AuY2Ge2 [C2/m] / r2SCAN meta-GGA / dNN(Au–Ge): 2.59 angstrom / closest Ge–Ge contact distance: 2.59 angstrom / dNN(Y–Ge): 2.98 angstrom
Cu19La5P12 [P-62m] / r2SCAN meta-GGA / dNN(Cu–P): 2.24 angstrom / dNN(La–P): 2.99 angstrom
Pt4CoCa2Ge3 [P-4m2] / r2SCAN meta-GGA / dNN(Pt–Ge): 2.41 angstrom / dNN(Co–Pt): 2.51 angstrom / dNN(Ca–Pt): 3.17 angstrom
ZnAu3Mg4Sr2 [P-4m2] / r2SCAN meta-GGA / dNN(Mg–Au): 2.67 angstrom / dNN(Mg–Zn): 2.69 angstrom / dNN(Sr–Au): 3.49 angstrom
La3Sr3Ge4 [Amm2] / r2SCAN meta-GGA / closest Ge–Ge contact distance: 2.55 angstrom / dNN(Sr–Ge): 3.22 angstrom / dNN(La–Ge): 3.26 angstrom
GaLiSe2 [Pna2_1] / r2SCAN meta-GGA / dNN(Ga–Se): 2.40 angstrom / dNN(Li–Se): 2.53 angstrom
InPS4 [P-1] / r2SCAN+rVV10 / dNN(P–S): 2.02 angstrom / dNN(In–S): 2.58 angstrom
NbBa3LiO6 [R-3c] / r2SCAN meta-GGA / dNN(Nb–O): 2.01 angstrom / dNN(Li–O): 2.35 angstrom / dNN(Ba–O): 2.65 angstrom
ZnLa2Si [Fm-3m] / r2SCAN meta-GGA / dNN(La–Si): 3.22 angstrom / dNN(La–Zn): 3.22 angstrom
Ca4SbI5 [C2/m] / r2SCAN+rVV10 / dNN(Ca–Sb): 3.06 angstrom / dNN(Ca–I): 3.12 angstrom
IrBaO2 [Cmcm] / r2SCAN meta-GGA / dNN(Ir–O): 2.03 angstrom / dNN(Ba–O): 2.73 angstrom
C19H21NO3 [P1] / r2SCAN+rVV10 / dNN(H–O): 0.97 angstrom / dNN(C–H): 1.08 angstrom / dNN(C–O): 1.23 angstrom / dNN(C–N): 1.35 angstrom / closest C–C contact distance: 1.39 angstrom
Rh2NiLa6 [P2_1/c] / r2SCAN meta-GGA / dNN(La–Ni): 2.68 angstrom / dNN(La–Rh): 2.84 angstrom
AgCuSc4 [F-43m] / r2SCAN meta-GGA / dNN(Sc–Cu): 2.66 angstrom / dNN(Sc–Ag): 2.96 angstrom
NiCu2RbCl8 [P-3] / r2SCAN+U+rVV10 / dNN(Cu–Cl): 2.18 angstrom / dNN(Ni–Cl): 2.37 angstrom / dNN(Rb–Cl): 3.42 angstrom
Zn3Ni [P6_3/mmc] / r2SCAN meta-GGA / closest Zn–Zn contact distance: 2.56 angstrom / dNN(Ni–Zn): 2.58 angstrom
Sn3GaPt2Ba2 [Cm] / r2SCAN meta-GGA / dNN(Pt–Ga): 2.61 angstrom / dNN(Pt–Sn): 2.72 angstrom / dNN(Ba–Pt): 3.40 angstrom / dNN(Ba–Ga): 3.49 angstrom
Pu2TcIn [P4/mmm] / r2SCAN meta-GGA / dNN(Pu–Tc): 2.94 angstrom / closest In–In contact distance: 3.20 angstrom
Zr3CrAl3Ge2 [P-62m] / r2SCAN meta-GGA / dNN(Cr–Al): 2.57 angstrom / dNN(Al–Ge): 2.61 angstrom / dNN(Zr–Cr): 2.81 angstrom
Sn2NiZr3Hf3 [P-62m] / r2SCAN meta-GGA / dNN(Hf–Ni): 2.59 angstrom / dNN(Zr–Sn): 2.99 angstrom
Ag3Y2Ba [P4/mmm] / r2SCAN meta-GGA / dNN(Y–Ag): 3.05 angstrom / dNN(Ba–Ag): 3.58 angstrom
Ti4Pb3BaO12 [Pmm2] / r2SCAN meta-GGA / dNN(Ti–O): 1.75 angstrom / dNN(Pb–O): 2.48 angstrom / dNN(Ba–O): 2.76 angstrom
Zn2MnSc8 [C2/m] / r2SCAN meta-GGA / dNN(Sc–Zn): 2.66 angstrom / dNN(Sc–Mn): 2.77 angstrom
Na4Zr2Ge3O12 [R-3c] / r2SCAN meta-GGA / dNN(Ge–O): 1.75 angstrom / dNN(Zr–O): 2.04 angstrom / dNN(Na–O): 2.42 angstrom